Calculated properties

We ran DFT (r2SCAN) on Sc2MgTiN (P4/mmm) and found that its C11 is 205 GPa, its C12 is 42.5 GPa, its C13 is 73.5 GPa, its C33 is 211 GPa, its C44 is 95.8 GPa and its C66 is 80.9 GPa.

When Ba₃Pd₂As₃ (Cmcm) is calculated with r²SCAN+rVV10, the C11 is 96.9 GPa, the C12 is 37.2 GPa, the C13 is 37.0 GPa, the C22 is 91.7 GPa, the C23 is 31.7 GPa and the C33 is 95.9 GPa.